Calculated properties

formula & space group & case & method & remark & result & experiment \\
\hline
YCu$_{6}$O$_{8}$I & Fm$\bar{3}$m & gap: HSE06, wavelength: 193, period: 100, width: 30, height: 100 & Meep, on r2SCAN & - & wire-grid polarizer extinction ratio at 193 nm 26.9 dB; 193 nm transmittance as a wire-grid polarizer 42 % & - \\
(01$\bar{1}$2) LuBiO$_{3}$ surface & R3c & - & r2SCAN+rVV10 & - & γ$_{surf}$ 0.9 J m⁻² & - \\
Dy$_{3}$CS$_{2}$ & Immm & - & r²SCAN & 4f moments left out & net magnetization 0.0 Bohr magnetons per atom & - \\
ZrO2 & Pca21 & - & PBE0, of the electrons alone, at long wavelengths & - & double refraction 0.061; index of refraction (n) 2.159 & ZrO2 (baddeleyite, P21/c): size of the birefringence 0.07 (greatest minus least index); ZrO2 (phase not stated): refractive index 2.2 (mean index) \\
PtSnSe & P2$_{1}$3 & - & r²SCAN & - & theoretical density 10.34 g cm⁻³; energy above the lowest-energy combination of other phases 7 meV atom⁻¹; atomization energy per atom 4.46 eV/atom & - \\
tetragonal AgTmTe2 & - & - & HSE & 4f levels left out & calculated min. direct gap 1.45 eV; calculated band gap in the presence of spin-orbit coupling 1.37 eV & - \\
(001) MgHgSn$_{2}$P$_{4}$ surface & I$\bar{4}$ & - & r2SCAN+rVV10 & - & γ$_{surf}$ 0.8 J m⁻² & - \\
Ga$_{4}$GeSb$_{2}$Se & I$\bar{4}$ & temperature: 300 & r²SCAN & - & κ$_{L}$ along c at room temperature (r2SCAN-BTE) 8.91 W/m·K & - \\
ZnBeO$_{2}$ & Pna2$_{1}$ & temperature: 300 & r²SCAN & - & κ$_{L}$ along c at room temperature (r2SCAN-BTE) 23.97 W/m·K & - \\
ErCoAl$_{3}$ & Pnma & - & r²SCAN & 4f moments left out & net magnetization 0.0 Bohr magnetons per atom & - \\
RbSH & P2$_{1}$/m & - & Boltzmann equation in r2SCAN & - & mean phonon Γ/ω at room temperature (r2SCAN BTE) 59.20 % & - \\
BiInS3 & P21/m & - & r2SCAN+rVV10 & - & E$_{form}$ -0.6 eV/atom & - \\